DFT results

[r²SCAN] Ti4TaN4 in I4/m, interstitial selenium atom (Se_i): E_b of one added Se atom = -2.56 eV, partial atomic volume of a single added Se atom = 15.2 Å³, change in total magnetization of the cell upon insertion of one Se atom = 0.00 Bohr magnetons
[r2SCAN+rVV10] Mg2Cd2TeSe3 in C2, native selenium interstitial (Se_i): E_b of one added Se atom = -1.02 eV, partial atomic volume of a single added Se atom = 21.4 Å³, change in total magnetization of the cell upon insertion of one Se atom = 0.00 Bohr magnetons
[r²SCAN] Al3O3N in R-3m, interstitial Se (remark: with the framework broken): E_b of one added Se atom = -8.74 eV
[r²SCAN] NiZnSb in F-43m, interstitial selenium atom (Se_i) (remark: with one Ni atom pushed out of its site, with the framework broken): E_b of one added Se atom = -2.30 eV
[r²SCAN] Sc4C3 in I-43d, interstitial selenium atom (Se_i): E_b of one added Se atom = -2.91 eV, partial atomic volume of a single added Se atom = 36.5 Å³, change in total magnetization of the cell upon insertion of one Se atom = 0.00 Bohr magnetons
[r²SCAN] AlHf4N3 in P63/mmc, interstitial selenium atom (Se_i) (remark: with the framework broken): E_b of one added Se atom = -1.52 eV
[r²SCAN] GaSi3C3N in Pm, interstitial selenium atom (Se_i) (remark: with the framework broken): E_b of one added Se atom = -8.72 eV
[r²SCAN] Nb5Ge in Cmmm, interstitial selenium atom (Se_i) (remark: with the framework broken): E_b of one added Se atom = -1.68 eV
[r²SCAN] Zr8C4O in P-4m2, interstitial Se: E_b of one added Se atom = 1.57 eV, partial atomic volume of a single added Se atom = 15.0 Å³, change in total magnetization of the cell upon insertion of one Se atom = 0.00 Bohr magnetons
[r²SCAN] Nb2Be3Si in Fmmm, interstitial selenium atom (Se_i): E_b of one added Se atom = -3.75 eV, partial atomic volume of a single added Se atom = 21.6 Å³, change in total magnetization of the cell upon insertion of one Se atom = 0.00 Bohr magnetons
[r²SCAN] YSi3 in I4/mmm, interstitial selenium atom (Se_i) (remark: with the framework broken): E_b of one added Se atom = -0.82 eV
[r²SCAN] NiGe2 in Cmce, interstitial Se (remark: with one Ge atom pushed out of its site, with the framework broken): E_b of one added Se atom = -2.93 eV
[r²SCAN] MnGeN2 (manganese germanium nitride) in Pna21, interstitial selenium atom (Se_i) (remark: with the framework broken): E_b of one added Se atom = -4.58 eV
[r²SCAN] HfTa2N in P4/nmm, interstitial selenium atom (Se_i) (remark: with one N atom pushed out of its site, with the framework broken): E_b of one added Se atom = -0.85 eV
[r²SCAN] CaCu4P2 in P42/mnm, interstitial selenium atom (Se_i) (remark: with the framework broken): E_b of one added Se atom = -2.30 eV
[r2SCAN+U] Na2SrMnV2O8 in P21/c, interstitial selenium atom (Se_i): E_b of one added Se atom = -2.69 eV, partial atomic volume of a single added Se atom = 33.3 Å³, change in total magnetization of the cell upon insertion of one Se atom = 0.00 Bohr magnetons
[r²SCAN] B-type dysprosia, interstitial selenium atom (Se_i) (remark: with the framework broken): E_b of one added Se atom = -3.07 eV